Within r2SCAN+rVV10, the reaction Co(CO)3(NO) → Co(CO)2(NO)* + CO on amorphous Si3N4 with 4.3 NH2 and 4.3 NH per nm² (1.16 nm² cell) (remark: one patch of a glass that a learned potential made; the slab has a lower form) is found to have a d_TS(Co–N) of the bond formed in the reaction of 2.23 angstrom, a Co–C separation at the saddle point for the bond that breaks of 2.47 angstrom, a lower bound on the magnitude of the imaginary vibrational frequency at the transition state of 164 cm-1 and a zero-point energy correction to the transition-state energy relative to the separated reactants of -0.02 eV.